r²SCAN and HSE06 predicts that Cu1 O11 P4 (P-1) has a frequency of the strongest IR mode of 1046 cm-1, an I_IR of the strongest band of 1986 km/mol, a sum of infrared (IR) band intensities of 12566 km/mol and a max. polar LO freq. of 1382 cm-1.
DFT (r2SCAN) gives BaTeO3 (P21/m) a frequency of the strongest IR mode of 651 cm-1, an I_IR of the strongest band of 844 km/mol, a sum of infrared (IR) band intensities of 2601 km/mol and a max. polar LO freq. of 763 cm-1.
DFT (r2SCAN) predicts that monazite-type PbSeO4 has a frequency of the strongest IR mode of 799 cm-1, an I_IR of the strongest band of 557 km/mol, a sum of infrared (IR) band intensities of 3465 km/mol and a max. polar LO freq. of 921 cm-1.
r²SCAN+U and HSE06 predicts that Mg4 O5 V1 (I4/m) has a frequency of the strongest IR mode of 430 cm-1, an I_IR of the strongest band of 1772 km/mol, a sum of infrared (IR) band intensities of 5880 km/mol and a max. polar LO freq. of 705 cm-1.
r²SCAN+rVV10 and r²SCAN predicts that Bi1 Se2 (C2/m) has a frequency of the strongest IR mode of 60 cm-1, an I_IR of the strongest band of 478 km/mol, a sum of infrared (IR) band intensities of 870 km/mol and a max. polar LO freq. of 199 cm-1.
DFT (r2SCAN) predicts that Ba1 F2 O5 Te1 W1 (P21/c) has a frequency of the strongest IR mode of 605 cm-1, an I_IR of the strongest band of 1224 km/mol, a sum of infrared (IR) band intensities of 7913 km/mol and a max. polar LO freq. of 939 cm-1.
r²SCAN+U and HSE06 predicts that Mn1 Nb1 O3 (P-1) has a frequency of the strongest IR mode of 478 cm-1, an I_IR of the strongest band of 1183 km/mol, a sum of infrared (IR) band intensities of 4689 km/mol and a max. polar LO freq. of 757 cm-1.
r²SCAN+rVV10 and r²SCAN gives B1 MgTe a frequency of the strongest IR mode of 152 cm-1, an I_IR of the strongest band of 1006 km/mol, a sum of infrared (IR) band intensities of 1006 km/mol and a max. polar LO freq. of 258 cm-1. Measurements on MgTe (phase not stated) find a zone-centre LO phonon of 292 cm⁻¹ (300 K, Raman spectroscopy).
r²SCAN+rVV10 and r²SCAN predicts that Bi2 Ca1 Mg2 (P-3m1) has a frequency of the strongest IR mode of 205 cm-1, an I_IR of the strongest band of 654 km/mol, a sum of infrared (IR) band intensities of 1441 km/mol and a max. polar LO freq. of 248 cm-1.
DFT (r2SCAN) gives Sr2BN2I (P21/m) a frequency of the strongest IR mode of 1722 cm-1, an I_IR of the strongest band of 1176 km/mol, a sum of infrared (IR) band intensities of 3556 km/mol and a max. polar LO freq. of 1773 cm-1.
DFT (r2SCAN) gives skutterudite CeFe4P12 a frequency of the strongest IR mode of 390 cm-1, an I_IR of the strongest band of 9701 km/mol, a sum of infrared (IR) band intensities of 16919 km/mol and a max. polar LO freq. of 442 cm-1.
r²SCAN+U and HSE06 gives Co3 Mg2 O8 (P-1) a frequency of the strongest IR mode of 560 cm-1, an I_IR of the strongest band of 3029 km/mol, a sum of infrared (IR) band intensities of 9275 km/mol and a max. polar LO freq. of 768 cm-1.
PBEsol+U gives Au1 Eu3 O6 (P-1) a frequency of the strongest IR mode of 313 cm-1, an I_IR of the strongest band of 1312 km/mol, a sum of infrared (IR) band intensities of 7375 km/mol and a max. polar LO freq. of 662 cm-1.
DFT (r2SCAN) gives H8 O8 Pt1 Sr2 (P21/c) a frequency of the strongest IR mode of 3001 cm-1, an I_IR of the strongest band of 2727 km/mol, a sum of infrared (IR) band intensities of 13392 km/mol and a max. polar LO freq. of 3762 cm-1.
r²SCAN+U and HSE06 gives Ga1 Mn1 O3 (Cmcm) a frequency of the strongest IR mode of 450 cm-1, an I_IR of the strongest band of 1352 km/mol, a sum of infrared (IR) band intensities of 3558 km/mol and a max. polar LO freq. of 759 cm-1.
DFT (r2SCAN) gives Ag2 O7 S2 (P-1) a frequency of the strongest IR mode of 1182 cm-1, an I_IR of the strongest band of 1274 km/mol, a sum of infrared (IR) band intensities of 6111 km/mol and a max. polar LO freq. of 1319 cm-1.
r²SCAN+U and HSE06 predicts that B2 Fe1 O6 Sn1 (P-1) has a frequency of the strongest IR mode of 1246 cm-1, an I_IR of the strongest band of 2724 km/mol, a sum of infrared (IR) band intensities of 8195 km/mol and a max. polar LO freq. of 1407 cm-1.
r²SCAN+U and HSE06 predicts that Cr1 O6 Sc1 Te1 (P-31c) has a frequency of the strongest IR mode of 480 cm-1, an I_IR of the strongest band of 2297 km/mol, a sum of infrared (IR) band intensities of 8040 km/mol and a max. polar LO freq. of 767 cm-1.
DFT (r2SCAN) gives Bi2 I1 La1 O4 (P4/mmm) a frequency of the strongest IR mode of 245 cm-1, an I_IR of the strongest band of 5459 km/mol, a sum of infrared (IR) band intensities of 8083 km/mol and a max. polar LO freq. of 507 cm-1.
DFT (r2SCAN) gives F4 Sr1 Zn1 (I41/a) a frequency of the strongest IR mode of 426 cm-1, an I_IR of the strongest band of 413 km/mol, a sum of infrared (IR) band intensities of 1231 km/mol and a max. polar LO freq. of 505 cm-1.
DFT (r2SCAN) predicts that Ga2 Mg1 O6 Sn1 (R3) has a frequency of the strongest IR mode of 479 cm-1, an I_IR of the strongest band of 2002 km/mol, a sum of infrared (IR) band intensities of 6947 km/mol and a max. polar LO freq. of 711 cm-1.
DFT (r2SCAN) predicts that NaSr3SbO6 (R-3c) has a frequency of the strongest IR mode of 353 cm-1, an I_IR of the strongest band of 1508 km/mol, a sum of infrared (IR) band intensities of 6328 km/mol and a max. polar LO freq. of 644 cm-1.
r²SCAN+rVV10 and r²SCAN gives Ba1 S2 Zn1 (Pnma) a frequency of the strongest IR mode of 212 cm-1, an I_IR of the strongest band of 344 km/mol, a sum of infrared (IR) band intensities of 1455 km/mol and a max. polar LO freq. of 388 cm-1.
r²SCAN+rVV10 and r²SCAN gives Ga4 Sb2 Se1 Sn1 (I-42m) a frequency of the strongest IR mode of 190 cm-1, an I_IR of the strongest band of 245 km/mol, a sum of infrared (IR) band intensities of 1208 km/mol and a max. polar LO freq. of 240 cm-1.
DFT (r2SCAN) predicts that BaLa2WO7 (P21/c) has a frequency of the strongest IR mode of 310 cm-1, an I_IR of the strongest band of 1789 km/mol, a sum of infrared (IR) band intensities of 12241 km/mol and a max. polar LO freq. of 791 cm-1.
DFT (r2SCAN) predicts that Ga1 In1 La2 O6 (P21/c) has a frequency of the strongest IR mode of 340 cm-1, an I_IR of the strongest band of 1344 km/mol, a sum of infrared (IR) band intensities of 8583 km/mol and a max. polar LO freq. of 621 cm-1.
r²SCAN+U and HSE06 gives B4 Ho2 Ni1 O10 (P21/c) a frequency of the strongest IR mode of 1146 cm-1, an I_IR of the strongest band of 4163 km/mol, a sum of infrared (IR) band intensities of 15471 km/mol and a max. polar LO freq. of 1327 cm-1.
DFT (r2SCAN) gives Mg2 N8 Si5 (Cc) a frequency of the strongest IR mode of 865 cm-1, an I_IR of the strongest band of 2404 km/mol, a sum of infrared (IR) band intensities of 17324 km/mol and a max. polar LO freq. of 1124 cm-1.
r²SCAN and HSE06 predicts that Al3 Cr1 Mg2 S8 (R-3m) has a frequency of the strongest IR mode of 318 cm-1, an I_IR of the strongest band of 3020 km/mol, a sum of infrared (IR) band intensities of 7395 km/mol and a max. polar LO freq. of 473 cm-1.
DFT (r2SCAN) gives Cu2 Ga1 O4 Sc1 (P-3m1) a frequency of the strongest IR mode of 384 cm-1, an I_IR of the strongest band of 2699 km/mol, a sum of infrared (IR) band intensities of 5115 km/mol and a max. polar LO freq. of 762 cm-1.
r²SCAN+U and HSE06 gives Ge4 Mn1 O12 Y2 (Cmme) a frequency of the strongest IR mode of 769 cm-1, an I_IR of the strongest band of 2363 km/mol, a sum of infrared (IR) band intensities of 13066 km/mol and a max. polar LO freq. of 881 cm-1.
r²SCAN+rVV10 and r²SCAN gives Mg3 Se4 Zn1 (P-43m) a frequency of the strongest IR mode of 279 cm-1, an I_IR of the strongest band of 1368 km/mol, a sum of infrared (IR) band intensities of 2056 km/mol and a max. polar LO freq. of 343 cm-1.